Simulation summary

ordered InP₀.₅As₀.₅ [No. 156], +2.4% biaxial strain in the (0001) plane, other dimensions held by HSEsol -> calculated Eg (direct) 0.494 eV
VRuP [No. 216], on the lattice of VRuAs by M08-HX -> calculated band-gap energy 3.38 eV
Mg2TaPt3 [P4/mmm] by GGA-PBEsol -> minimum optical phonon frequency ω_min at the Γ point (imaginary modes negative) 62.21 cm⁻¹, phonon resistivity ρph perpendicular to c at T = 300 K 9.394 μΩ·cm, phonon-limited electrical resistivity ρc at 300 K 8.728 μΩ·cm, electron-phonon coupling parameter 0.314, mean free path of electrons at 300 K 17.31 nm
Co₅NiPt₃ [No. 157] by SOGGA11 -> ΔEf -0.08 eV per atom
AlPOTeSe₂ [No. 1] by MACE-MPA-0 (machine-learned potential) -> shear modulus (VRH average) 13.94 GPa, aggregate Young's modulus Y (VRH) 34.75 GPa, ω_max(Γ) of the simulation cell 888.4 cm⁻¹, ΔE_mix vs. P1 AlPOSe₃ and P1 AlPOTe₃ 6.978 meV atom⁻¹, Poisson's ratio (Hill) 0.246, longitudinal sound velocity vl (polycrystalline) 3.347 km s⁻¹
W₂GaP [No. 99] by RPA@r2SCAN -> ΔEf -0.09 eV per atom
Y₄Sn₂N [No. 139] by r2SCAN meta-GGA -> intrinsic resistivity at 300 K 143.0 μΩ·cm
Al₄NAs₂P [No. 156] by GGA-PBEsol -> shear modulus (VRH average) 32.16 GPa, aggregate Young's modulus Y (VRH) 85.98 GPa, single-crystal elastic constant C11 122.3 GPa, single-crystal elastic constant C12 76.28 GPa, single-crystal elastic constant C13 54.24 GPa, single-crystal elastic constant C33 179.3 GPa